First-principles data

Formula, Space group, Case, Theory, Remark, Result
monoclinic Ga2O3, -, "As_{Ga}, octahedral Ga site, neutral charge state, directionally averaged", HSE06 (partly with r2SCAN force constants) + T-matrix and Boltzmann transport, the same calculation in r2SCAN missed its lab check, lattice thermal conductivity at 300 K (1e17 defects/cm³) 16.2 W/(m K); lattice thermal conductivity at 300 K (1e18 defects/cm³) 16.2 W/(m K); lattice thermal conductivity at 300 K (1e19 defects/cm³) 16.0 W/(m K); lattice thermal conductivity at 300 K (1e20 defects/cm³) 14.5 W/(m K); lattice thermal conductivity at 300 K (1e21 defects/cm³) 9.75 W/(m K)
breakdown of CH3NC(CH3)(O)NCH3 already adsorbed on iridium (111) into CH3NC(CH3)O* and CH3N*, -, -, harmonic transition-state theory on r2SCAN+rVV10//rev-vdW-DF2, the same calculation in rev-vdW-DF2 missed its lab check on barriers, "log10 of the forward rate constant in s⁻¹ (200 °C) 10.0; log10 of the forward rate constant in s⁻¹ (300 °C) 10.6; log10 of the forward rate constant in s⁻¹ (400 °C) 11.0; log10 of the backward rate constant in s⁻¹ (300 °C, per site at unit coverages) -6.3"
low-density amorphous InGaZnO4 (mass density 5.24 g/cm³) containing an H_i defect, -, site average, HSE06 + transition-state theory with r2SCAN prefactors, a learned potential made the glass; not checked against measurements; in r2SCAN it would probably ionise first at some sites; a larger cell would probably lower r2SCAN's barrier at some sites, "log10 of the lowest-barrier hop's rate per second (charge -1, from H on metal to a hydroxyl, at 100 °C) -1.4; log10 of the lowest-barrier hop's rate per second (charge -1, from H on metal to a hydroxyl, at 250 °C) 2.8; log10 of the lowest-barrier hop's rate per second (charge -1, from H on metal to a hydroxyl, at 400 °C) 5.1"
gas-phase dissociative electron attachment e⁻ + SiCpF → SiCp⁻ (rearranged) + F, -, -, CCSD(T)//ωB97X-D3(BJ), not checked against measurements; a ground state's spin is unsure, thermochemical threshold energy at 0 K 5.55 eV
amorphous SiO2 with a surface Si-CH3 density of 4.1 nm⁻², -, "C atom (in C5H8O2; bonded to O and 3 C; C-O 1.40 Å, C-C 1.50 to 1.52 Å) of reacted acetylacetone (enol) (turned into C6H11O2 (with CH3 from the slab, on Si)), at a coverage of 0.69/nm²", r2SCAN on r2SCAN+rVV10 geometries, "one small patch, and a learned potential made the glass; other products may be lower", "Bader charge of C (ground state) 0.53 e; Bader charge of C (with the core hole, counting its charge) -0.53 e; adsorbate's gain of Bader electrons with the core hole (which overstates the charge transfer) 0.24"
conversion of adsorbed CHC(O)CHC(C)O and adsorbed oxygen into adsorbed CC(O)CHC(C)O and adsorbed OH on Mo(111), -, -, rev-vdW-DF2, -, C-H distance in the transition state (breaking bond) 1.53 Å; H-O distance in the transition state (forming bond) 1.23 Å; magnitude of the transition state's imaginary frequency (rigid slab) 1463 cm-1; net Bader charge on the adsorbate in the transition state -3.73 e; zero-point correction to the forward barrier -0.13 eV
zinc blende Ge0.5Si0.5, "F-43m, No. 216", "Ga_{Ge}, ordered model, q = -1, without phonon-carrier scattering", r2SCAN + T-matrix and Boltzmann transport, "this method missed its lab check on dopants that give free carriers; the real, disordered material conducts heat much less well", threshold defect concentration (lowering the lattice thermal conductivity at 300 K by 10%) 1e+20 cm⁻³
Si dangling bond (backed by three N) near the interface of SiO2 on Si3N4, -, "z = 6.8 Å into amorphous Si3N4, with z = 0 at interface 1", HSE06, one site in one model; shallow levels aren't counted; a lower state of another sort isn't counted, stable charge with the Fermi level at the VBM of amorphous Si3N4 1 e; stable charge with the Fermi level at the CBM of amorphous Si3N4 -1 e
bare TiN(100), -, "S atom (bonded to H and C, and to Ti of the surface) of intact adsorbed HexSH, coverage 0.86 per nm²", r2SCAN ΔSCF on r2SCAN+rVV10 geometries, "its lab check passed, but had no case like this", "core-level S 2p3/2 binding energy (from the Fermi level, calibrated to one measured line) 164.38 eV"
a parallel bilayer of MoS2 in AbA BcB stacking, -, "under a vertical pressure of 0.5 GPa, sites lettered from the bottom, anions in capitals", HSE06-D3(BJ) on r2SCAN+rVV10 geometries, not checked against measurements, electrostatic potential step (vacuum above minus below) -57.1 mV
acid–base equilibrium [Fe(C2H3N3)(H2O)5]²⁺ ⇌ H⁺ + [Fe(C2H2N3)(H2O)5]⁺ in aqueous medium, -, "ligand, in any protonation state: 1,2,4-triazole", ωB97M-V/SMD//B3LYP-D4 with 12 explicit outer waters, this method missed its lab check; the method's mean absolute error on like measurements is 1.6 log units, pKa at 25 °C 8.6; standard Gibbs energy of reaction at 25 °C 48.9 kJ/mol
Ru, "P63/mmc, No. 194", Sn substituting for Ru at the unstable stacking fault for 1/3[1-100] slip on (0001), r²SCAN, -, Bader charge of Sn (on the site nearest the fault plane) 0.56 e; distance from Sn to its nearest atom (on the site nearest the fault plane) 2.69 Å; Bader charge of Sn (far from the fault) 0.63 e; distance from Sn to its nearest atom (far from the fault) 2.721 Å; relaxation volume (far from the fault) 5.8 Å³
"near-interfacial V_O in an amorphous Al2O3/InGa3Zn2O8 bilayer, both layers amorphous", -, "site in the amorphous Al2O3 film, 1.9 Å off interface 1, bonds to 2 aluminum and 1 gallium", r²SCAN, one site in one model; a nearby site is lower; a lower state of another sort isn't counted; a lower structure may be missing; the same calculation in HSE06 missed its lab check, effective correlation energy U (charge +1) -0.38 eV
third transition state (TS3) in the mechanism by which HF breaks the Si–Ge bond of SiH2(OH)-GeH3 (a cluster representing SiGe) in water, -, "3 further explicit waters, etchant at 1 mol/L, associative path; at this point: 2 H transfers", B3LYP-D4/C-PCM, -, Si-Ge distance (bond to the leaving group) 4.145 Å; magnitude of the imaginary frequency 1042 cm-1
"I atom transfer from adsorbed SiFI3 to the Si-terminated Mo3Si(110) surface, leaving SiFI2*", -, -, harmonic transition-state theory on r2SCAN+rVV10//rev-vdW-DF2, "the same calculation in rev-vdW-DF2 missed its lab check on barriers; the barrier may be too low, as DFT didn't follow the whole path", "log10 of the forward rate constant in s⁻¹ (200 °C) 10.8; log10 of the forward rate constant in s⁻¹ (300 °C) 11.1; log10 of the forward rate constant in s⁻¹ (400 °C) 11.3; log10 of the backward rate constant in s⁻¹ (300 °C, per site at unit coverages) 6.1; log10 of the reaction probability per collision from the gas (300 °C) 0.0"
bare W(110) versus amorphous SiO2 with 4.1 OH per nm², -, "initial uptake of bis(cyclopentadienyl)dimethylhafnium after the inhibitor butanal (100 Pa; a layer with a one-molecule gap in each cell wherever it stays), precursor at 10 Pa", transition-state theory on rev-vdW-DF2//r2SCAN+rVV10 (no better than guessing on published processes), "this method missed its lab check on sticking probabilities; first steps on ideal surfaces, not a film's selectivity; one patch of a glass that a learned potential made; the limits are for a further step that takes 1 s or no time; the slab has a lower form; this approach missed its lab check on selectivity; uptake on W(110) is rough", lower limit of log10 of the uptake rate on W(110) over that on SiO2 (350 °C) -5.8; upper limit of log10 of the uptake rate on W(110) over that on SiO2 (350 °C) -4.1
bare Co(0001) surface, -, "Mo atom (bonded to 5 Cl, and to 4 Co of the surface) of intact adsorbed MoCl5, at a coverage of 1.19/nm²", r2SCAN ΔSCF on r2SCAN+rVV10 geometries, "not checked against measurements; at best metastable, as a reacted form is lower; about the mean of a spin-split line; less sure for a transition metal in a compound", "initial-state part of the Mo 3d5/2 shift (relative to Mo bonded to 6 C in gaseous hexacarbonylmolybdenum, after adding the adsorbate-free surface's work function) 2.03 eV"
CCHCHC adsorbed on Si-terminated C49-TiSi2(021) (axes a < c < b), -, -, optB88-vdW//rev-vdW-DF2, the same calculation in rev-vdW-DF2 missed its lab check, formation energy (against CH4(g) and H2(g)) 4.75 eV
Rh, "Fm-3m, No. 225", "substitutional-interstitial Al-C pair (Al on the Rh site), cell with 108 lattice sites, defect–defect distance 3.36 Å, 3 bridging host atoms, C 6-fold coordinated to Rh", RPBE on rescaled r2SCAN geometries, not checked against measurements, binding energy (positive if they attract) 0.113 eV
W-doped Σ11 (113)[1-10] symmetric tilt grain boundary in fcc Cu, -, solute coverage of one atom per 0.85 nm², PBEsol, only its sign in r2SCAN was checked against measurements, Rice-Wang change in the work of separation per solute atom (negative if embrittling) (solute left where the cleavage finds it) 1.54 eV
the gas-phase ion-pair formation e⁻ + RuO2H2 → RuO2H⁺ (rearranged) + H⁻ + e⁻, -, -, B2GP-PLYP-D3(BJ)//ωB97X-D3(BJ), not checked against measurements, thermochemical threshold energy at 0 K 11.79 eV
bcc Nb, -, "F_{i} diffusion, path: the lowest for long-range travel", r²SCAN, an unconfirmed saddle; the same calculation in PBEsol missed its lab check, lowest principal value of the saddle's elastic dipole less the ground state's orientation average (positive if it expands the crystal) 0.4 eV; middle principal value of the saddle's elastic dipole less the ground state's orientation average (positive if it expands the crystal) 3.4 eV; highest principal value of the saddle's elastic dipole less the ground state's orientation average (positive if it expands the crystal) 3.4 eV
gaseous Ir(NH2)2, -, name: diamidoiridium, CCSD(T)//ωB97X-D3(BJ), not checked against measurements; a ground state's spin is unsure, adiabatic ionization energy 8.09 eV
interstitial H near the interface of SiO2 on 4H-SiC(1-100), -, "0.1 Å into the 4H-SiC from interface 1, bonded to 1 O at charge +1, bonded to 1 O at charge -1", TASK, "one site in one model; the H stays a proton, with its electrons on the stack's own atoms; its depth differs with its charge; the same calculation in HSE06 missed its lab check", effective correlation energy U (charge 0) 0.57 eV
β-Si3N4(0001) with 6.0 surface NH2 and 6.0 surface NH species per square nanometre, -, "reaction N-H* + SiI4 → N-SiI3* + HI (first ligand exchange), A = 1.50 nm² per surface cell", transition-state theory on RPBE//r2SCAN+rVV10, r2SCAN+rVV10 missed its lab check on barriers; a lower path may exist, "log10 of the rate of crossing the barrier in s⁻¹ (from the gas at 1 Torr, per free site, 100 °C) -27.0; log10 of the rate of crossing the barrier in s⁻¹ (from the gas at 1 Torr, per free site, 200 °C) -21.5; log10 of the rate of crossing the barrier in s⁻¹ (from the gas at 1 Torr, per free site, 300 °C) -17.9; log10 of the rate of crossing the barrier in s⁻¹ (from the gas at 1 Torr, per free site, 400 °C) -15.3"
hydrolytic cleavage of the silicon–oxygen bond of the SiO2 model compound Si(OH)3-OSiH3 by H2O in an aqueous medium, -, "neat H₂O, associative path, 6 added explicit H₂O", r2SCAN-D4/SMD//B3LYP-D4, this method missed its lab check; the change with temperature is unreliable, "log10 of the Eyring rate per bond in s⁻¹ (80 °C, in pure water) 1.3; log10 of the Eyring rate per bond in s⁻¹ (160 °C, in pure water) 1.6"
SiO2/Si(001) (model 2), -, O atom (bonded to 2 Si at 1.62 to 1.63 Å with an angle of 149°; 5.1 Å into the amorphous SiO2 from the interface) in a stack, HSE06 ΔSCF, atoms' shifts narrowly missed their lab check; one small model of the interface, core-level O 1s binding-energy shift (relative to the mean line inside the amorphous SiO2) 0.05 eV
"first transition state in the aqueous cleavage of the Si-C bond of Si(OH)3-CH=CH2 (a cluster model of a low-k film, as made or after a plasma) by acid hydrolysis with H3O⁺", -, "3 further explicit waters, etchant at 1 mol/L, direct path with no adduct; at this point: H transfer", ωB97M-V/SMD//B3LYP-D4, -, Si-C Wiberg bond order (bond to the leaving group) 0.53; intrinsic atomic orbital charge on the central Si 1.90 e; intrinsic atomic orbital charge on the leaving C -0.69 e
amorphous InGaZnO_x (In/Ga/Zn molar ratio 2/1/1), -, "In atom (neighbours O at 2.14, 2.16, 2.19 and 2.20 Å; H at 1.95 Å; nearest metal Zn at 2.86 Å; 1.84 Å from the defect) with the most spin in its sphere at an O vacancy holding one H (charge 0; as H on metal; the missing O was bonded to 3 In and 1 Zn; nearest metals In at 1.8 Å, Zn at 2.1 Å, In at 2.2 Å, In at 2.4 Å and Ga at 3.3 Å)", LAK on r2SCAN geometries, not checked against measurements; a learned potential made the glass; it may ionize in a larger cell; the isotropic part lacks core polarization; this form is never the stable one in HSE06, isotropic ¹¹⁵In hyperfine coupling 1677 MHz; principal ¹¹⁵In hyperfine value (smallest in size) 1592 MHz; principal ¹¹⁵In hyperfine value (middle in size) 1600 MHz; principal ¹¹⁵In hyperfine value (largest in size) 1839 MHz
wurtzite Al0.75Sc0.25N alloyed with Ga at 8.33% of the cation sites, -, "(0001) film, -2% biaxial strain, Al32Sc12Ga4N48 SQS cell, homogeneous polarization switching via the h-BN-like structure", PBEsol, not checked against measurements, "switching barrier 420.0 meV per formula unit; energy of the reversed state relative to the start, with the dopants left in place 4.6 meV per formula unit"
gas-phase dissociative attachment (e + BF(OH)2 → OH + BF(OH)⁻), -, -, B2GP-PLYP-D3(BJ)//ωB97X-D3(BJ), not checked against measurements, thermochemical threshold energy at 0 K 5.62 eV
an extra Cu atom in amorphous Si3N4, -, "charge +1, mean over cells", PBEsol on r2SCAN geometries, not checked against measurements; a learned potential made the glass; the guest binds to a flaw of the glass in some cells, barrier to migrate 10 Å from its lowest site 2.34 eV